DFT results

crystal; symmetry; method; bulk modulus [GPa]
Th2Pd2In; P4/mbm; r2SCAN meta-GGA; 107
potassium calcium bromide; Pnma; r2SCAN+rVV10; 22